Simulation summary

| Formula | Symmetry | System | Theory | Remark | Result |
|---|---|---|---|---|---|
| tetragonal CaLaS2 (110) surface | P4/mmm, tetragonal | 17.2-Å-thick slab | r²SCAN+SOC | - | density of states N(E) averaged over approximately EF ± 0.2 eV 0.305 states/eV per atom |
| tetragonal Ni6SiS2 | I4mm, tetragonal | - | DFT-r2SCAN | - | density of states N(E) averaged over approximately EF ± 0.2 eV 0.575 states/eV per atom |
| CaYPt4Sn2 | P-6m2 | (11-20) surface, 4.5 Å film | r²SCAN+SOC | doubtful | density of states N(E) averaged over approximately EF ± 0.2 eV 0.557 states/eV per atom |
| monoclinic MgGa5 | C2/m, monoclinic | - | DFT (LDA) | - | density of states N(E) averaged over approximately EF ± 0.2 eV 0.346 states/eV per atom |
| cubic Cs2BiF6 (111) surface | Fm-3m, cubic | 10.7-Å-thick slab | HSEsol | doubtful: the average over energy may be far from the value at the Fermi level itself, and can even change the other way | density of states N(E) averaged over approximately EF ± 0.2 eV 0.522 states/eV per atom |
| trigonal NiPt (11-20) surface | P3m1, trigonal | 5.3-Å-thick slab | DFT-r2SCAN | - | density of states N(E) averaged over approximately EF ± 0.2 eV 0.610 states/eV per atom; spin polarisation of the electronic states near the Fermi level -38.56 %; highest spin moment of any atom 1.276 μ_B |
| FePtNi | - | (100)-oriented slab, ca. 8 Å thick, in the ordered crystal's own setting, outermost Fe sites occupied by Co | DFT-r2SCAN | - | density of states N(E) averaged over approximately EF ± 0.2 eV 0.856 states/eV per atom; spin polarisation of the electronic states near the Fermi level -65.92 %; highest spin moment of any atom 3.210 μ_B |
| tetragonal Ca3AgIn2 (110) surface | P4/mmm, tetragonal | 13.1-Å-thick slab | DFT-PBEsol | doubtful | density of states N(E) averaged over approximately EF ± 0.2 eV 0.563 states/eV per atom |
| Ag6InAl | R-3 | - | DFT-HSE06 | - | density of states N(E) averaged over approximately EF ± 0.2 eV 0.208 states/eV per atom |
| NaCl-type silver fluoride | - | - | DFT-PBEsol | - | density of states N(E) averaged over approximately EF ± 0.2 eV 0.641 states/eV per atom; mean magnitude of the group velocity on the Fermi surface 1.868 10⁵ m/s |
| tetragonal SrLa2 (110) surface | I4/mmm, tetragonal | 5.3-Å-thick slab | AM05 | doubtful | density of states N(E) averaged over approximately EF ± 0.2 eV 1.836 states/eV per atom |
| CoMoP2 | P63/mmc | (10-10) surface, 14.2 Å film | DFT-HSE06 | - | density of states N(E) averaged over approximately EF ± 0.2 eV 0.379 states/eV per atom |
| Zr2Ir | I4/mcm | (101) surface, 10.6 Å film | DFT (LDA) | - | density of states N(E) averaged over approximately EF ± 0.2 eV 1.111 states/eV per atom |
| Sr2Ag2In | - | (101)-oriented slab, around 9 Å in thickness, indices relative to the ordered structure's axes | DFT-HSE06 | - | density of states N(E) averaged over approximately EF ± 0.2 eV 0.518 states/eV per atom |
| hexagonal CrRu2 (10-10) surface | P6_3/mmc, hexagonal | 14.2-Å-thick slab | DFT (LDA) | - | density of states N(E) averaged over approximately EF ± 0.2 eV 0.835 states/eV per atom; spin polarisation of the electronic states near the Fermi level 15.23 %; highest spin moment of any atom 2.258 μ_B |
| tetragonal La2SnO (001) surface | P4/nmm, tetragonal | 9.2-Å-thick slab | r²SCAN+D3(BJ) | - | density of states N(E) averaged over approximately EF ± 0.2 eV 0.230 states/eV per atom |